Calculated properties

rVV10 gives As4SOSe4 (space group Cm, monoclinic) (remark: doubtful: the cell and its end members may not have kept one structure) an energy of mixing from As2SSe2 and As2OSe2 in the C2/m structure of 21.77 meV/atom.